First-principles data

| Formula | Symmetry | Method | Result |
|---|---|---|---|
| CaAg$_6$Ga$_6$ | Immm | r2SCAN meta-GGA | Im ε$_{inter}$ at ħω = 3 eV 9.7; Im ε$_{inter}$ at ħω = 5 eV 4.0 |
| WPd$_{12}$In$_3$ | P4/mmm | r2SCAN meta-GGA | Im ε$_{inter}$ at ħω = 3 eV 15; Im ε$_{inter}$ at ħω = 5 eV 5.9 |
| Y4Rh3Si | Pmm2 | r2SCAN meta-GGA | Im ε$_{inter}$ at ħω = 3 eV 12; Im ε$_{inter}$ at ħω = 5 eV 6.0 |
| antifluorite Rh$_2$As | - | r2SCAN meta-GGA | Im ε$_{inter}$ at ħω = 0.5 eV 16; Im ε$_{inter}$ at ħω = 0.75 eV 12; Im ε$_{inter}$ at ħω = 1 eV 15; Im ε$_{inter}$ at ħω = 1.25 eV 15; Im ε$_{inter}$ at ħω = 1.5 eV 14; Im ε$_{inter}$ at ħω = 2 eV 16 |
| TaNb$_4$C$_4$ | I4/m | r2SCAN meta-GGA | Im ε$_{inter}$ at ħω = 3 eV 16; Im ε$_{inter}$ at ħω = 5 eV 11 |
| Ti$_5$Au$_2$Si$_2$ | Cmce | r2SCAN meta-GGA | Im ε$_{inter}$ at ħω = 3 eV 11; Im ε$_{inter}$ at ħω = 5 eV 9.3 |
| eta-Cu2In | P63/mmc | r2SCAN meta-GGA | Im ε$_{inter}$ at ħω = 3 eV 11; Im ε$_{inter}$ at ħω = 5 eV 6.1 |
| Zr2Ir | Pnma | r2SCAN meta-GGA | Im ε$_{inter}$ at ħω = 3 eV 15; Im ε$_{inter}$ at ħω = 5 eV 13 |